Formula; Space group; Case; Method; Isotropic surface stress f (tensile positive) [N/m]
delta-Pd2Al3; P-3m1; (10-10) surface, ending in half a plane of Al over PdAl; r2SCAN meta-GGA; 0.4
gamma-gadolinium trihydride (10-10) surface; -; outermost layer GdH3, subsurface H; r2SCAN meta-GGA; 0.3
Pt2PdAl (111) surface; #69; outermost layer Pd, subsurface PtAl; r2SCAN meta-GGA; 2.4
CaAu (110) surface; #63; outermost layer Ca, subsurface Au; r2SCAN meta-GGA; 0.8
YCoGe; Pnma; (100) surface, ending in Y over Co; r2SCAN meta-GGA; 1.6
YSi3 (001) surface; #139; outermost layer half a layer of Y, subsurface Y; r2SCAN meta-GGA; 1.4
BaZnAsF (100) surface; #129; outermost layer BaZnAsF, subsurface BaZnAsF; r2SCAN meta-GGA; 0.2
rock-salt SnS; Fm-3m; (210) surface, ending in half a plane of SnS over SnS; r2SCAN meta-GGA; 0.4
ferrous fluoroborate (100) surface; #12; outermost layer half a layer of F, subsurface B, half a layer of F and 2 F; r2SCAN+U+rVV10; 0.3
CeCo2Si2 (001) surface; #139; outermost layer half a layer of Ce, subsurface Si; r2SCAN meta-GGA; 0.8
Ti3GeN (010) surface; #63; outermost layer Ge, subsurface 2 Ti; r2SCAN meta-GGA; 1.2
AgAu3Zn2 (010) surface; #65; outermost layer Au, subsurface Zn; r2SCAN meta-GGA; 3.3
Ag2SnTe2S (100) surface; #36; outermost layer Te, subsurface Ag; r2SCAN+rVV10; 0.2
Ba3Ru2O7; I4/mmm; (001) surface, ending in O over Ba; r2SCAN meta-GGA; 1.2
Sr2BiV3O11 (100) surface; #2; outermost layer O, subsurface O; r2SCAN meta-GGA; 0.9
LaRu2RhB2 (110) surface; #65; outermost layer half a layer of LaRu, subsurface B; r2SCAN meta-GGA; 2.0
LaNiRhSbP (101) surface; #129; outermost layer La, subsurface NiP; r2SCAN meta-GGA; 0.4
NiCoCr4S8 (310) surface; #216; outermost layer half a layer of Cr2S4, subsurface 2 S; r2SCAN meta-GGA; -0.3
CuSiAsS (11-20) surface; #160; outermost layer CuSiAsS, subsurface CuSiAsS; r2SCAN meta-GGA; 1.0
Eu2AuGe3 (111) surface; #69; outermost layer 2 Ge, subsurface 2 Eu; r2SCAN meta-GGA; 1.0
Y6Ag5Au (010) surface; #65; outermost layer Ag, subsurface Y2Ag; r2SCAN meta-GGA; 1.0
TbCo2Si2 (101) surface; #139; outermost layer Si, subsurface Co; r2SCAN meta-GGA; 1.7
hexavanadium tridecaoxide (100) surface; #12; outermost layer half a layer of O, subsurface O and V; r2SCAN meta-GGA; -0.2
Ba3SiI2 (001) surface; #70; outermost layer half a layer of Ba, subsurface I; r2SCAN+rVV10; 0.0
La3SbO7 (100) surface; #63; outermost layer La, subsurface 3 O; r2SCAN meta-GGA; -0.1
bismuth oxyselenide (11-1) surface; #15; outermost layer Se, subsurface BiO; r2SCAN+rVV10; -0.2
LaYCu2Si2 (0001) surface; #164; outermost layer half a layer of La, subsurface CuSi; r2SCAN meta-GGA; 0.5
Eu5Pb3 (110) surface; #140; outermost layer half a layer of Eu2Pb2, subsurface 2 Eu; r2SCAN meta-GGA; 0.1
SrAg2; Imma; (011) surface, ending in SrAg over Ag; r2SCAN meta-GGA; 0.3
NiIr2F9; P321; (01-12) surface, ending in IrF3 over F; r2SCAN meta-GGA; -1.2
copper manganese arsenide (210) surface; #62; outermost layer As, subsurface Mn; r2SCAN meta-GGA; 1.9
EuPdGa3; Cmcm; (001) surface, ending in half a plane of EuPdGa over 2 Ga; r2SCAN meta-GGA; 0.3